Simulation summary

| Crystal | Space group | System | Theory | Nearest P–Ti separation [angstrom] | P–vacancy distance (vacancy on the nearest ideal Ti site) [angstrom] | P jump distance [angstrom] |
|---|---|---|---|---|---|---|
| hexagonal titanium (Ti) | P63/mmc | P diffusing interstitially, at the energy maximum along the 3D migration pathway, P 6-fold coordinated by Ti, host Ti pushed off regular sites | DFT (r2SCAN) | 2.27 | 1.50 | 1.35 |